WTiO₄ (space group I4₁md), (110) surface, 9.5 Å film by HSE12 -> mean density of states in a window of roughly ±0.2 eV centred on EF 0.247 states/eV per atom
Ru2Si (space group C2/m), (100) surface, 4.9 Å film by PBEsol -> mean density of states in a window of roughly ±0.2 eV centred on EF 1.094 states/eV per atom
La₆In₂N, slab model of the (111) surface, about 12 Å thick (on the ordered crystal's own axes), with Ga for the outermost In by PBEsol -> mean density of states in a window of roughly ±0.2 eV centred on EF 1.285 states/eV per atom
LaRhNiAl₂ (space group P4/nmm), (100) surface, 8.5 Å film by HSE06 -> mean density of states in a window of roughly ±0.2 eV centred on EF 0.570 states/eV per atom